Calculated properties

CoNb2Ni3 (P63/mmc) by MVS => average DOS within approximately ±0.4 eV of the Fermi level 1.102 states/eV per atom, spin polarization ratio near the Fermi energy -19.58 %, largest single-site spin moment (m_max) 1.708 μ_B
BiSb3Se6 (1 0 0) (P21/m), 11.4 Å film by HSE06 => electron affinity 4.30 eV
α-UO3 (P-3m1), (10-10) surface, 19.5 Å film by HSE06 => average nearest-neighbor distance 2.108 Å, film thickness measured between the outermost atomic centers 18.39 Å, minimum interatomic distance 2.017 Å
InLiMg2Se4 (Ama2) by mBEEF => formation energy from the elements -1.19 eV per atom
Be2CuGaSe4 (I-42m) by PBEsol => electron band mass 0.18 mₑ
GeSe3Sn (P-31m), ultrathin sheet, 2 layers by r2SCAN+rVV10 => electron work function 5.16 eV
Te (1 1 0) (Pm-3m), 8.9 Å film by r2SCAN => average DOS within approximately ±0.2 eV of the Fermi level 0.722 states/eV per atom
Al5AsP4 (Cm) by HISS => calculated energy band gap 2.50 eV
TaRh4Al5 (P4/mmm), Ge substituting for Al (site 1 of 3), 1 in 20 by PBEsol+DMFT => largest lasting magnetic moment of any d shell in the paramagnetic regime 0.040 μ_B, max. d-shell μ_inst 1.121 μ_B
AlAsB3N3 (Pm), substitutional C on the N site (site 3 of 3), 1 in 12 by HSE06 => average DOS within approximately ±0.4 eV of the Fermi level 0.083 states/eV per atom
Mo9Pt2Ag (P2/m), neutral Ag-on-Pt antisite, 24-atom cell, from the pure elements by HSE06 (remark: doubtful: it includes the strain energy of another functional's geometry) => ΔEf 2.28 eV
CaGaGeRh3 (P-6m2), neutral Ga on the Ge site, 36-atom cell by r2SCAN => average DOS within approximately ±0.4 eV of the Fermi level 0.456 states/eV per atom
MoNbW3 (0 1 0) (Fmm2), 4.5 Å film by PBEsol => surface energy γ 3.18 J m-2
BeCd2MgTe4 (Cm), neutral Te vacancy (site 1 of 4), 48-atom cell, from the pure elements by PET-OMat-S (machine-learned potential) => ΔEf 2.89 eV
Al4In2PSb5 (P1), neutral Sb vacancy (site 1 of 5), 24-atom cell by r2SCAN => mean radial displacement of the defect's first coordination shell (positive outward) -0.117 Å, greatest distance moved by any host atom 0.874 Å
Mg2Cd3Se2Te3 (I-4m2) by optPBE-vdW => reciprocal of the direction-averaged inverse hole effective mass 0.304 mₑ